First-principles data

According to r²SCAN+U, tetragonal AlCrTiO6 (P42nm, tetragonal) has a 3p-projected local density of states at the Fermi level per eV per aluminum atom of 0.006, a 3d-projected local density of states at the Fermi level per eV per chromium atom of 0.21, a 3d-projected local density of states at the Fermi level per eV per titanium atom of 0.013 and a 2p-projected local density of states at the Fermi level per eV per oxygen atom of 0.030.

At the r2SCAN level, cubic TiPtCuIn (F-43m, cubic) shows an elastic stiffness constant C11 of 170 GPa, an elastic stiffness constant C12 of 160 GPa and an elastic stiffness constant C44 of 80.2 GPa.

According to r2SCAN, orthorhombic Zr2Fe2Al (Cmmm, orthorhombic) has a local magnetic moment on Zr of -0.30 Bohr magnetons and a local magnetic moment on Fe of 2.22 Bohr magnetons.

According to r2SCAN, Pd12Au6Sb (R-3) has a Sb-site Vzz of 0.97 ×10²¹ V/m², a η of the EFG at Sb of 0.00, an absolute value of the nuclear quadrupole coupling constant of antimony of 12.8 MHz and a highest Sb NQR frequency of 3.83 MHz.

At the r²SCAN+rVV10 shifted to the HSE06 gap level, monoclinic C12H11ClFeO (P21, monoclinic) shows a RI at 589 nm (along b) of 1.75, a refractive index approximately perpendicular to (001) at a wavelength of 589 nm of 1.80 and an index of refraction at 4° to the a-axis for a wavelength of 589 nm of 1.88.

At the r²SCAN shifted to the HSE06 gap level, tetragonal RbPaO2S (P4mm, tetragonal) shows a photon energy hν at the 1 per micron onset of direct absorption of 3.46 eV, a computed absorption onset relative to the band gap of 0.03 eV, a photon energy hν at the 10 per micron onset of direct absorption of 3.66 eV, an α_direct at λ = 589 nm of 0.00 per μm and an ideal solar cell efficiency for a 0.5 μm thick absorber with direct absorption only of 1.4 %.

At the r2SCAN level, orthorhombic Ta6MoMn5 (Cmmm, orthorhombic) shows an unscreened Drude plasma energy of 4.57 eV, a lowest unscreened intraband plasma energy over electric-field directions of 4.28 eV, a lowest plasmon energy of 22.95 eV, a solar absorptance at zero transmittance of 42 %, a luminous transmittance of a 10 nm thick film of 10 % and a bandwidth of hyperbolic dispersion of 0.00 eV.

According to r²SCAN shifted to the HSE06 gap, monoclinic Ag3ZnF6 (P21/c, monoclinic) has a long-wavelength limit of the optical refractive index n∞ of 2.07, an electronic dielectric constant of 4.30, a real refractive index (589 nm) of 1.74, a static electronic birefringence of 0.387, a Δn(589 nm) of 0.498 and a photon energy hν at the 1 per micron onset of direct absorption of 1.66 eV.

According to r²SCAN+U, monoclinic BaCoF5 (C2/m, monoclinic) has an average Bader charge of Ba of 1.75 e, an average Bader charge of Co of 1.98 e and an average Bader charge of F of -0.75 e.

At the r2SCAN level, HfTiGe2Sb2 (P4mm) shows a 5d-projected local density of states at the Fermi level per eV per hafnium atom of 0.54, a 3d-projected local density of states at the Fermi level per eV per titanium atom of 0.77, a 4s-projected local density of states at the Fermi level per eV per germanium atom of 0.018, a 4p-projected local density of states at the Fermi level per eV per germanium atom of 0.14, a 5s-projected local density of states at the Fermi level per eV per antimony atom of 0.011 and a 5p-projected local density of states at the Fermi level per eV per antimony atom of 0.22.

According to r2SCAN, tetragonal LaPdGe2Si (I4mm, tetragonal) has a ΔEf of -0.71 eV per atom.

At the r²SCAN+rVV10 level, monoclinic La4RuSe2S (P2/m, monoclinic) shows an unscreened Drude plasma energy of 2.69 eV, a lowest unscreened intraband plasma energy over electric-field directions of 2.05 eV, a lowest plasmon energy of 11.24 eV, a solar absorptance at zero transmittance of 63 %, a luminous transmittance of a 10 nm thick film of 43 % and a bandwidth of hyperbolic dispersion of 0.00 eV.